Calculated properties

[DFT-PBE] Cu with 0.102% Ag, 80 nm grains and Σ5(310) boundaries: activation energy of the metal in the covered boundary = 1.13 eV, segregation energy = -0.681 eV
[DFT-PBE] Cu with 0.23% Zr, 30 nm grains and Σ5(100) twist boundaries: activation energy of the metal in the covered boundary = 1.01 eV, segregation energy = -0.976 eV
[our DFT code (PBE) with saddles] Al–0.25 at.% Y alloy (60 nm grain size, Σ5(310) GBs): activation energy of the metal in the covered boundary = 1.13 eV, solute left in the grains = 0.037 at%, segregation energy = -1.39 eV, log10 of the lifetime in hours = 3.55
[VASP (PBEsol) with Borisov's relation] Cu with 0.11% Zr, 120 nm grains and Σ5(100) twist boundaries: activation energy of the metal in the covered boundary = 1.24 eV, solute left in the grains = 0.051 at%, segregation energy = -0.983 eV, log10 of the lifetime in hours = 5.86
[PBE saddle and defect formation energies] Al–0.15 at.% Ca alloy (120 nm grain size, Σ5(310) GBs): activation energy of the metal in the covered boundary = 0.984 eV
[our DFT code (PBE) with saddles] Al–0.2 at.% Y alloy (80 nm grain size, Σ5(310) GBs): activation energy of the metal in the covered boundary = 1.13 eV, solute left in the grains = 0.040 at%, segregation energy = -1.39 eV, log10 of the lifetime in hours = 3.57
[our DFT code (PBE) with saddles] Al–0.11 at.% Ni alloy (200 nm grain size, Σ5(310) GBs): activation energy of the metal in the covered boundary = 0.912 eV, solute left in the grains = 0.047 at%, segregation energy = -0.703 eV, log10 of the lifetime in hours = 0.44
[DFT-PBE] Cu–0.15 at.% Nb alloy (120 nm grain size, Σ5(310) GBs): activation energy of the metal in the covered boundary = 1.41 eV, segregation energy = -1.40 eV
[DFT-PBE] Cu–0.15 at.% Zr alloy (120 nm grain size, Σ5(310) GBs): activation energy of the metal in the covered boundary = 1.36 eV, segregation energy = -1.80 eV